Crystal	System	Theory	Remark	Activation barrier with respect to the separately adsorbed reactants [eV]
reaction TiBr4* + H* → TiBr3* + HBr* on Al-terminated γ-TiAl(110) precovered with 8.8 H per nm²	1.37 nm² cell	optB88-vdW//rev-vdW-DF2	the same calculation in rev-vdW-DF2 missed its lab check on clean surfaces' barriers; the layer rearranges into a higher form than its reference, and a lower one may exist; the path's real top is probably higher; only an estimate, as no saddle converged	2.55
reaction Ru(Me-amd)2* + O* → Ru(CH3NC(CH3)NCH2)(Me-amd)* + OH* on Ru(10-15)	Me-amd: N,N'-dimethylacetamidinate	RPBE//rev-vdW-DF2	the barrier may be far too high, as the path may not begin at the reactant's lowest pose	1.85